At the HSE06 (relaxed in HSE06) level, Cl_O in a-InGaZnO4 (on O site, pre-defect bond distances to Ga/Zn/Zn = 1.83/1.93/1.96 Å) (remark: a learned potential made the glass; not checked against measurements; one site in one model; includes a lasting rearrangement of the glass) shows a Fermi level, counted upwards from the conduction band minimum, at which the ion takes two electrons and parts into a neutral O vacancy and a distant ion (charge +1) of 1.17 eV.